PdIrSi2(010) surface [P21/m] (8.8 Å thick) was studied in PET-OMat-S (machine-learned potential), where its surface energy equals 1.6 J/m².
HfBaAs2(11-20) surface [P63/mmc] (10.0 Å thick) was studied in r2SCAN, where its surface energy equals 0.8 J/m².
Within LDA, Cu2LiCsBr4(100) surface [I222] (9.8 Å thick) (remark: doubtful: it includes the strain energy of another functional's geometry) is found to have a surface energy of 0.3 J/m².
Within LDA, the (10-11) face of MgHfO3 (magnesium hafnate) [R-3] (8.7 Å thick) (remark: doubtful: it includes the strain energy of another functional's geometry) is found to have a surface energy of 1.7 J/m².